Computed values

HISS run on rhombohedral RuLaBa2O6 (No. 148), -0.75% biaxial strain in the (0001) plane (remark: not the ground state) finished: magnetization M = 0.30 μB/atom
MS1 run on tetragonal SnAlNaTe4 (No. 82) finished: CBM effective mass = 0.58 m0
HSE run on cubic GaYF6 (No. 225) finished: calculated Eg^dir = 8.996 eV
GGA-PBEsol run on tetragonal ZnHfIn (No. 107) finished: resistivity–mean free path product in the basal plane = 9.840 10⁻¹⁶ Ω m², c-axis resistivity–mean free path product = 26.38 10⁻¹⁶ Ω m²